Computed values

HSE06 hybrid DFT run on Bi1 Sb1 Te3 (space group P2/m), Ru_Sb, ordered alloy (remark: this method missed its lab check) finished: highest stable defect charge state = 0.00 e, minimum stable charge q_min = -1 e